DFT results

crystal; space group; case; functional; remark; isotropic ⁸⁷Sr hyperfine coupling constant [MHz]; axial hyperfine constant b(⁸⁷Sr) (with A∥ = a + 2b) [MHz]
monoclinic HfO2; P21/c; Nb on Hf's site next to Sr on Hf's site, charge -2, spin 1/2, about C1 symmetry, nucleus: Sr with 7 O at 2.29 to 2.47 Å, part of the defect, 3.31 Å from the atom with the most spin; r2SCAN on HSE06 geometries; the isotropic part lacks core polarization; 0.14; -0.10